[r2SCAN] HfO₂:La (Pca2₁, 6.25% cation-site substitution, 1.56% of O sites vacant for charge balance), +2% biaxially strained (001) film, disorder represented by a single Hf₃₀La₂O₆₃ SQS, concerted polarization flip along the tetragonal pathway (remark: not checked against measurements; the tetragonal structure is no minimum here, so the path may pass by others): switching barrier = 49.6 meV per formula unit, energy of the reversed state relative to the start, with the dopants left in place = 39.8 meV per formula unit, spontaneous polarization (half the charge switched along c) = 37.1 μC/cm²
[LDA] Zn/Hf co-substituted wurtzite AlN with cation-site fractions of 16.7% Zn and 16.7% Hf, ε = -2% (biaxial), (0001) film, Al₃₂Zn₈Hf₈N₄₈ SQS supercell, collective wurtzite-to-wurtzite inversion via the layered-hexagonal geometry (remark: the same calculation in r2SCAN+rVV10 missed its lab check; real films switch at far lower fields): intrinsic coercive field from the path's steepest slope (forward) = 35.4 MV/cm, intrinsic coercive field from the path's steepest slope (backward) = 35.6 MV/cm
[RPBE on rescaled r2SCAN geometries] Ni1 Si2 (space group Fm3̄m), one F atom captured by the Ni monovacancy, F-Si coordination number 2, one Si leaves its site to form the antisite Si_Ni, incl. vacancy formation, μ_F from F₂(g), μ_Ni from the pure element (remark: not checked against measurements): solution energy (without zero-point energy) = 1.36 eV, solution energy (with zero-point energy from r2SCAN) = 1.38 eV
[rev-vdW-DF2] H-terminated Si(111) (one H per surface Si atom), band of the symmetric C-H stretch of CH3 bonded to Si (3 modes per cell) at the reacting site after the step Si-H* + SiMe3(NMe2) → Si-SiMe3* + HNMe2, slab model with a cell area of 1.2 nm² (remark: not checked against measurements; the product may have lower forms): infrared intensity (per cell, field normal to the surface) = 11 km/mol
[r2SCAN with HSE06 band edges] ordered ZnSe₀.₂₅S₀.₇₅ (space group P4̄3m), H_Se, ordered alloy, at the chemical-potential limit that minimizes the defect formation energy, μ_H = -0.71 eV and μ_Se = -1.7 eV referenced to the elements (remark: not checked against measurements): formation energy with Fermi level at valence band top (charge +1) = 0.56 eV, formation energy with Fermi level at valence band top (charge 0) = 3.17 eV, formation energy with Fermi level at valence band top (charge -1) = 5.03 eV, formation energy with Fermi level at valence band top (charge -2) = 8.76 eV, formation energy with Fermi level in mid gap = 2.08 eV
[transition-state theory on ωB97M-V//r2SCAN+rVV10] (100) surface of β-ZrF₄, ligand transfer F* + TiCl4 → Cl* + TiFCl3, which hands Cl to a top Zr atom (originally bonded to 6 F; already with 1 Cl in place of as many F), in-plane supercell area: 1.54 nm2 (remark: r2SCAN+rVV10 missed its lab check on barriers; a higher saddle may lie on the way; a lower path may exist; the products lie above the transition state): log10 of the rate of crossing the barrier in s⁻¹ (from the gas at 1 Torr, per free site, 150 °C) = -1.6, log10 of the rate of crossing the barrier in s⁻¹ (from the gas at 1 Torr, per free site, 250 °C) = -1.2, log10 of the rate of crossing the barrier in s⁻¹ (from the gas at 1 Torr, per free site, 350 °C) = -0.9, log10 of the rate constant of crossing the barrier in s⁻¹ (from the adsorbed state, 150 °C) = 2.0, log10 of the rate constant of crossing the barrier in s⁻¹ (from the adsorbed state, 250 °C) = 4.1, log10 of the rate constant of crossing the barrier in s⁻¹ (from the adsorbed state, 350 °C) = 5.4
[r2SCAN + one-dimensional multiphonon theory with HSE06 coupling] hexagonal La₂O₃, Ni_La, net magnetization 2 μB (q = -1), 1 μB (q = -2), metastable geometry for q = -2 (remark: it has rearranged away from the named sites; one vibration describes it poorly; the carrier changes its orbital on the way; the host also self-traps holes; other routes probably dominate; such values missed their lab check badly, and real capture can be far faster): direct multiphonon capture cross-section at 300 K (hole capture at charge -2) = 1.9e-22 cm²
[r2SCAN+rVV10] initially bare 4H-SiC(11-20), after adsorbing 18.6 H per nm², 1.07 nm² cell (remark: a rebuilt layer, which a real surface needn't reach): mean Bader charge (added H bonded to 1 C) = 0.02 e, mean H-C bond length (added H bonded to 1 C) = 1.094 Å
[HSE06 on r2SCAN geometries] In-Ga-Zn oxide (amorphous, 2:1:1 metal atomic ratio), O atom (bonded to 3 In and 1 Zn; 2.07 Å from the defect) at interstitial H (charge -1; as a hydroxyl; nearest metals Ga at 2.2 Å, Zn at 2.3 Å, In at 2.4 Å, In at 3.0 Å and In at 3.0 Å) (remark: such values missed their lab check; a learned potential made the glass; it may ionize in a larger cell; metals trap two of the electrons, and in HSE06 such forms are almost never as stable as charge +1): quadrupole coupling C_Q of ¹⁷O = 1.57 MHz
[ωB97M-V//r2SCAN+rVV10] amorphous HfOF2, reaction Hf* + 4 F* + C2H6(g) → Hf vacancy + HfF3(C2H5)(g) + HF(g) at a top Hf atom (originally bonded to 6 F), 1.39 nm² cell (remark: r2SCAN+rVV10 missed its lab check on which materials etch; one site of one small amorphous model): overall reaction energy per atom removed = 5.36 eV
[r2SCAN+rVV10] Y–Ce co-doped polar o-phase HfO₂ (Pca2_1) with Y on 6.25% and Ce on 3.12% of cation sites, compensated by vacancies on 1.56% of O sites, zero stress, single Hf₂₉Y₂CeO₆₃ SQS, single domain, axis 1 ∥ long axis, axis 3 ∥ P (fluorite reference) (remark: not checked against measurements): piezoelectric constant d33 = -2.1 pm/V, piezoelectric constant d31 = -1.8 pm/V, piezoelectric constant d32 = -2.2 pm/V, piezoelectric constant d15 = -1.8 pm/V, piezoelectric constant d24 = 6.8 pm/V, piezoelectric constant d33,f of a clamped film (along c) = -3.45 pm/V
[r2SCAN on HSE06 geometries] monoclinic HfO2 (space group P21/c), Si on Hf's site next to Ti on Hf's site, charge +1, spin 1/2, about C1 symmetry, nucleus: O with 1 Si at 1.77 Å and 2 Hf at 2.35 to 2.50 Å, with the most spin (remark: a lower, rearranged state exists): quadrupole coupling eQVzz/h of ¹⁷O = 7.22 MHz, net spin on the atom (in its Voronoi cell) = 0.460 electrons
[r2SCAN] Al1 C1 V2 (space group P6₃/mmc), one Cl atom captured by the V monovacancy, 3-fold V-coordinated Cl, one Al atom transferred from the Al to the V sublattice: Bader charge of Cl = -0.92 e, Bader volume of Cl = 17.8 Å³
[HSE06-D3(BJ) on r2SCAN+rVV10 geometries] single O₂ molecule on a free-standing h-BN monolayer containing a ten-atom hole of two fused rings, with one H on each of its 8 rim atoms, permeation TS, relaxed defect asymmetric about the sheet plane, one side designated upper (remark: the molecule can also react with the sheet): net spin moment = 2 μB, calculated gap between the filled and empty levels at Γ (in a periodic sheet of 94 atoms) = 2.60 eV
[RPBE] lone Mg adatom at a square-microfaceted A step on Rh(111) (remark: the same calculation in r2SCAN+rVV10 missed its lab check on metal adatoms): adsorption energy at the step's foot, from the free atom (negative if bound) = -2.881 eV
[r2SCAN on HSE06 geometries] α-Al₂O₃, Ptᵢ, charge -1, spin 1/2, about C1 symmetry, nucleus: Al with 5 O at 1.84 to 1.94 Å, 2.29 Å from the atom with the most spin (remark: this charge is never the stable one): quadrupole coupling eQVzz/h of ²⁷Al = -11.8 MHz, net spin on the atom (in its Voronoi cell) = 0.073 electrons